We ran optB88-vdW on BaSrMgB2S6 (space group Cm) (remark: doubtful: it includes the strain energy of another functional's geometry) and found that its energy of mixing from Ba2MgB2S6 and Sr2MgB2S6 in the C2/m structure is 2.452 meV/atom.